Simulation summary

Calculations on Sc2O2S in #164 ((0001)-plane biaxial strain: +3%, cell clamped out of plane) with sX-LDA yield a theoretical bandgap energy of 2.92 eV.